Calculated properties

| crystal | space group | theory | remark | direction-averaged hole mass mh (harmonic mean) [m0] |
|---|---|---|---|---|
| ordered Rb3AuI0.5Br1.5 | C2, monoclinic | DFT-HSE06 | doubtful | 2.046 |